Computed values

At the r2SCAN level, B$_{3}$GaP$_{4}$ in Amm2 shows a mean distance from B to its 4 nearest neighbours of 2.024 Å.

According to r2SCAN, B$_{3}$GaInSb$_{5}$ in Cm has a mean distance from B to its 4 nearest neighbours of 2.338 Å.

According to r2SCAN, BGaP$_{2}$ in Cmmm has a mean distance from B to its 4 nearest neighbours of 2.017 Å.

At the r2SCAN level, B$_{3}$Ga$_{2}$P$_{5}$ in Cm shows a mean distance from B to its 4 nearest neighbours of 2.020 Å.